- Sn$_{2}$AuSb [R3m, no. 160]: DFT (r2SCAN) volume per atom 26 A^3/atom
- TaCrC$_{2}$ [P4/mmm, no. 123]: HISS net magnetic moment μ 0.7 Bohr magnetons per atom
- WSi$_{2}$C$_{3}$(100) surface [I-4m2, no. 119], 9.3 Å thick film: rMS-RPBEl average DOS within approximately ±0.2 eV of the Fermi level 0.279 states/eV per atom
- NbTaLa$_{2}$O$_{8}$ [P2, no. 3], P on the O site (P$_{\mathrm{O}}$) (site 1 of 4), doped with 12.5% phosphorus: DFT (r2SCAN) total spin magnetic moment of the cell 1 μB, highest spin moment of any atom 0.302 μB
- Zn$_{2}$SiO$_{4}$ [R-3, no. 148], Sb on the Zn site (Sb$_{\mathrm{Zn}}$) (site 2 of 2), site fraction 1/12: DFT (r2SCAN) ΔE$_{sub}$ 4.1 eV
- TaSiTe [P4/nmm], sheet, 1 layer: HSE06+D3(BJ) work function Φ 4.2 eV
- L12 TaRh3 [Pm-3m], (111) surface, 13.3 Å film: vdW-DF3-opt1 (remark: doubtful: it includes the strain energy of another functional's geometry) specific surface energy 2.8 J/m²
- 1T-TiTe$_{2}$ [P-3m1, no. 164], Nb on the Ti site (Nb$_{\mathrm{Ti}}$), site fraction 1/9: PET-OMat-S (machine-learned potential) (remark: doubtful: it includes the strain energy of another functional's geometry) ΔE$_{sub}$ 0.9 eV